| Compound | Case | Functional | Remark | Initial-state In 1s binding-energy shift (relative to its element's mean in the defect-free film) [eV] | Initial-state In 1s binding-energy shift (relative to the same atom without the defect) [eV] |
|---|---|---|---|---|---|
| amorphous In-Ga-Zn-O (In:Ga:Zn = 10:1:1) | In atom (bonded to 5 O; 3.59 Å from the defect) at an O vacancy (charge +2; the missing O was bonded to 2 In and 1 Ga; nearest metals Ga at 1.3 Å, In at 2.4 Å, In at 2.5 Å, Zn at 2.9 Å and In at 3.3 Å) | DFT (r2SCAN) | not checked against measurements; a learned potential made the glass; includes a lasting rearrangement of the glass; without the cell's charged background, about 0.2 eV higher per unit of positive charge; with the core hole its sign may differ | 0.17 | 0.00 |
| amorphous In-Zn oxide (In:Zn = 5:1) | In atom (with a share of the trapped electrons; neighbours O at 2.11, 2.18 and 2.20 Å; nearest metal Zn at 2.90 Å; 1.57 Å from the defect) at an O vacancy (charge 0; the missing O was bonded to 2 In and 2 Zn; nearest metals In at 1.6 Å, Zn at 1.9 Å, In at 2.2 Å, Zn at 2.7 Å and In at 3.8 Å) | DFT (r2SCAN) | not checked against measurements; a learned potential made the glass; it may ionize in a larger cell; with the core hole its sign may differ | 0.57 | 0.67 |